Calculated properties

Q: What does r²SCAN give for Al2 C4 Ti1 V5 in P3m1?
A: The formation energy from the elements is -0.69 eV atom⁻¹.